{"formula": "rock-salt InN", "sg": "Fm-3m", "xc": "PBE+D4", "remark": "doubtful: it includes the strain energy of another functional's geometry", "energy of formation [eV/atom]": 0.13, "experiment": "InN (P63mc): formation enthalpy -4.1 kcal/mol (298.15 K)"}